{"formula": "gas-phase dissociation CNMe⁺ → CN⁺ + CH3", "case": "parent molecule: methyl isocyanide", "xc": "ωB97M-V//ωB97X-D3(BJ)", "remark": "not checked against measurements", "reaction energy for dissociation at 0 K [eV]": 6.97}
{"formula": "SiCl4 adsorbed on silanol-terminated α-cristobalite SiO2(101), 4.9 single (non-geminal) silanols per nm²", "case": "associative (non-dissociative) adsorption at 0.61 nm⁻²", "xc": "RPA@PBEsol//r2SCAN+rVV10", "remark": "not checked against measurements", "energy of adsorption, negative when adsorption is favorable [eV]": -0.30}